Calculated properties

calcite calcium carbonate (space group R-3c), +1.5% (10-10) biaxial strain; MN12-SX; theoretical bandgap: 6.96 eV
Ga5P4Sb (space group R3m); GW (G0W0 from r2SCAN); theoretical bandgap: 0.84 eV
MgCd2Bi2 (space group P-3m1); r²SCAN; theoretical bandgap: 0.00 eV
NbWMo2Se8 (space group Pmm2); HSE06+D3(BJ); theoretical bandgap: 0.00 eV
ZrNi2In (space group Fm-3m), on the lattice of TiNi2In; PBEsol; theoretical bandgap: 0.00 eV
Ba-Pt-In compound BaPt2In (space group R-3m); HSEsol+SOC; theoretical bandgap: 0.00 eV
Pt6In2N (space group Fm-3m); AM05; theoretical bandgap: 0.00 eV
MgSc2Pd3 (space group P4/mmm), at 2.5 GPa; r²SCAN; theoretical bandgap: 0.00 eV
lithium niobite (LiNbO2); HSE06; theoretical bandgap: 2.41 eV
RbKI2O6 (space group Pm); optB86b-vdW; theoretical bandgap: 2.15 eV
Ca4OS3 (space group Pmn21), +1.2% shear strain between [100] and [010]; PBE0; theoretical bandgap: 4.58 eV
aluminum zirconium oxide (Al2ZrO5) (space group Cmcm); optB88-vdW; theoretical bandgap: 4.81 eV